Computed values

As measured, AlB2 (P6/mmm) has a bulk modulus of 170 GPa. GGA-PBEsol gives AlB₂ (P6/mmm) a K0 of 192 GPa.